Computed values

formula & symmetry & functional & heat of formation [eV per atom] \\
\hline
AuSe$_4$S$_2$Cl$_2$ & #2 & r2SCAN+rVV10 & -0.12 \\
InSnS2 & P-1 & r2SCAN+rVV10 & -0.50 \\
YZnF$_5$ & #15 & DFT-r2SCAN & -3.61 \\
Sc$_3$Ru$_2$PdGa$_3$ & #189 & DFT-r2SCAN & -0.68 \\
Cu15Si4-type Li$_{15}$Ge$_4$ & - & DFT-r2SCAN & -0.36 \\
ScHf$_2$Zr & #160 & DFT-r2SCAN & 0.06 \\
K$_2$Mg(SO$_4$)$_2$·2H$_2$O & #2 & DFT-r2SCAN & -1.77 \\
Cs2IrS2 & Immm & r2SCAN+rVV10 & -0.91 \\
NaTi$_2$(AsO$_4$)$_3$ & #167 & DFT-r2SCAN & -2.10 \\
Mg$_2$Pd$_5$Au$_5$ & #12 & DFT-r2SCAN & -0.40 \\
MnV$_2$(PO$_4$)$_3$ & #15 & r2SCAN+U & -2.50 \\
C$_6$O$_3$N$_6$ & #4 & r2SCAN+rVV10 & 0.30 \\
Ac$_2$SnS$_5$ & #55 & DFT-r2SCAN & -1.80 \\
Rb2CeAs2O6 & P-3m1 & DFT-r2SCAN & -2.18 \\
Ba$_4$PdBi$_8$ & #25 & r2SCAN+rVV10 & -0.77 \\
LiSr$_2$BiO & #123 & DFT-r2SCAN & -1.73 \\